First-principles data

According to r2SCAN meta-GGA, the triclinic GaNi5Ti6(1 2 -3) surface [No. 2] has an E_surf of 1.93 J/m2.
According to DFT (PBEsol), orthorhombic FeYSi [No. 62] has a ρ_calc of 5.96 g/cm3, an energy relative to the most stable decomposition products of 76 meV/atom and a DOS at E_F of 1.06 per eV per atom.